DFT results

r2SCAN+rVV10 gives a surface Al atom (bonded to 6 Ni and 4 Al, and to F of the adsorbate; 0.1 Å above the adsorbate-free surface's top heavy atom; one of 2 alike) beside reacted XeF2 (split into Xe (with no bond to the surface) and 2 × F (on Al)) on clean NiAl(110) (coverage 1.08 × 10¹⁴ cm⁻²) (remark: other products may be lower) a shortest bond length Al-Ni of 2.48 Å, a longest bond length Al-Ni of 2.67 Å, a shortest bond length Al-Al of 2.81 Å, a longest bond length Al-Al of 3.02 Å and a bond length Al-F (to the adsorbate) of 1.93 Å.